Computed values

Q: What does r²SCAN on r²SCAN+rVV10 geometries give for an N atom (bonded to 2 C and Hf; one of 2 alike) of intact adsorbed Hf(NMe2)4 on fluorinated (-111) facet of m-HfO<sub>2</sub> (θ_F = 18.3 nm⁻²) (coverage = 0.76/nm2) (remark: the surface is metastable, as it has a lower form; a bond of the surface opens)?
A: The Bader charge of N (ground state) is -1.30 e, the Bader charge of N (with the core hole, counting its charge) is -1.19 e, the adsorbate's gain of Bader electrons with the core hole (which overstates the charge transfer) is 0.13 and the range of the initial-state N 1s shifts over the like atoms (highest less lowest) is 0.26 eV.